Computed values

PET-OMAD-S (machine-learned potential) gives Ta2NbC3 in I4/mmm, no. 139 a lowest Γ-point phonon frequency excluding acoustic modes (imaginary reported as negative) of 109.6 cm-1.
PBE+D3(BJ) gives InS in C2/m (+2% biaxial strain in the (010) plane) a lowest Γ-point phonon frequency excluding acoustic modes (imaginary reported as negative) of 56.35 cm-1.
GGA-PBE predicts that 4H-ZnS (+1.6% biaxial strain in the (0001) plane) has a lowest Γ-point phonon frequency excluding acoustic modes (imaginary reported as negative) of 55.84 cm-1.
MACE-MPA-0 (machine-learned potential) gives Zn4AlVO8 in P2/m, no. 10 a lowest Γ-point phonon frequency excluding acoustic modes (imaginary reported as negative) of -199.7 cm-1.